First-principles data

PBEsol (partly with r2SCAN force constants) + T-matrix and Boltzmann transport gives an oxygen interstitial defect (O_{i}) in indium nitride (defect charge +1, spin moment 1 μ_B, scattering by free carriers excluded, direction-averaged) (remark: the same calculation in r2SCAN missed its lab check on dopants that give free carriers; the defect's scattering is probably a little low; leaves out scattering by the defect's spin or reorientation; from a small supercell, whose images affect the defect strongly; the host's gap nearly or wholly closes in this functional; rough, as an atom is too loosely held to be harmonic) a critical defect concentration for a 10% drop in κ_L at 300 K of 5.1e+18 per cm³ and a critical defect concentration for a 50% drop in κ_L at 300 K of 7.1e+19 per cm³.
ωB97M-V/SMD//B3LYP-D4 gives peroxyacetic acid/HF oxidation of the Ge-Ge bond in Ge(GeH3)3-GeH3, a cluster model of germanium, in water (+3 explicit H2O, [preassociated etchant] = 1 M, one-step oxidation) (remark: this method missed its lab check; probably too high, as this functional overestimates saddles with a long O-O bond) a G_TS − G_reactants (separated reactants) for making 2 Ge-O bonds and breaking Ge-Ge and O-O, at 25 °C of 151.5 kJ/mol.
PBEsol on HSE06 geometries gives oxygen-site carbon paired with oxygen-site fluorine (C_{O}–F_{O}) in hafnium oxide (Pca2_1) (charge +2, spin 1/2, on the O site with 3 Hf at a mean 2.10 Å and the O site with 3 Hf at a mean 2.10 Å, about C1 symmetry, nucleus: Hf with 7 O at 2.04 to 2.21 Å and 1 C at 2.85 Å, 2.85 Å from the atom with the most spin) (remark: the electron may be partly the host's own; the isotropic part lacks core polarization) an isotropic component of the ¹⁷⁷Hf hyperfine tensor of 9.39 MHz and an axial part (A∥ − A_iso)/2 of the ¹⁷⁷Hf hyperfine tensor of 1.30 MHz.
CCSD(T)//ωB97X-D3(BJ) gives the gas-phase dissociation GeMe3(SMe) → GeMe3 + SMe (remark: not checked against measurements) a bond dissociation energy at 0 K of 3.44 eV.
rev-vdW-DF2 gives additional F atom adsorbed on the Si-terminated (112) surface of tetragonal WSi2 carrying 14.5 preadsorbed F per nm² (periodic surface cell of 1.24 square nanometres) (remark: the surface itself rearranges; the layer rearranges into a lower form than its reference; may include a further rebuilding of the surface) a net QTAIM charge on the adsorbate of -0.82 e, a work-function difference between the surface with and without the adsorbate of -0.17 eV and a maximum harmonic vibrational wavenumber of the adsorbate of 695 1/cm.
RPBE//rev-vdW-DF2 gives CH3CHCHC* dissociation to CH2CHCHC* and H* on C54-phase TiSi2(131) with mixed Si/Ti termination (indexed with a < b < c) (remark: not checked against measurements) a Δ_rE for separately adsorbed species of 0.20 eV.
RPBE//r2SCAN+rVV10 predicts that the reaction P2(g) → P2* (adsorption of a growth species) on clean GaP(110) surface (computational cell spanning 1.25 nm^2) (remark: not checked against measurements) has an adsorption energy, negative when bound of -0.49 eV.
rev-vdW-DF2 gives the surface reaction CH3OH* → CH2OH* + H* over Mo(321) in the presence of 1.8 adsorbed acac groups per nm² (1.67 nm² cell, acac: acetylacetonate) (remark: this method missed its lab check on clean surfaces' barriers; the layer has a lower arrangement that the search missed) an energy barrier for the surface reaction from the adsorbed initial state of 0.74 eV and an activation energy of the reverse reaction from the separately adsorbed products of 1.40 eV.
r2SCAN+rVV10//rev-vdW-DF2 gives the elementary step CH2C* → CH2* + C* on CoSi2(110) with mixed Co/Si termination (remark: the same calculation in rev-vdW-DF2 missed its lab check) an energy barrier for the surface reaction from the adsorbed initial state of 1.51 eV.
HISS + transition-state theory with r2SCAN prefactors predicts that an O vacancy in amorphous InGaZnO4 of low density (5.53 g/cm³) (168-atom sample no. 1) (remark: a learned potential made the glass; not checked against measurements) has a log10 of the diffusion pre-exponential factor D_0 in cm²/s, charge state +2, 100 to 400 °C of -1.0.
DFT-PBEsol gives the band of the C-C stretch of CH bonded to two C and Hf (mixed with the rock of CH3 bonded to N; the lower in wavenumber of 2 such; one mode per cell) at the reacting site before the step O-Hf(C5H5)(NMe2)2* → O-HfH(C5H5)(NMe2)* + MeN=CH2 (earlier: HfCp(NMe2)3 binds at O-H and loses NMe2 as HNMe2) on (101) surface of α-cristobalite SiO2 with 4.9 Q³ silanols/nm² (slab model with a cell area of 1.6 nm²) (remark: such values missed their lab check in r2SCAN+rVV10) a harmonic vibrational frequency of 1135 1/cm.
HSE06 ΔSCF on r2SCAN+rVV10 geometries gives a C atom (in CH3Ga; bonded to 3 H and Ga) of the adsorbed product of the step O-H* + O-GaMe2* → (O)2GaMe* + CH4 (earlier: GaMe3 binds at O-H and loses Me as CH4) on hydroxylated wurtzite ZnO(0001) (5.6 bridging OH/nm²) (adsorbed at a surface density of 0.92 × 10¹⁴ per cm²) (remark: its lab check passed, but had no case like this; the slab has an unscreened polarization field; the slab's own field lowers the top's lines by roughly 0.2 eV against the substrate's; the product may have lower forms) a binding energy E_b of the carbon 1s level with respect to the vacuum level of the surface without adsorbates (calibrated to one measured line) of 287.34 eV.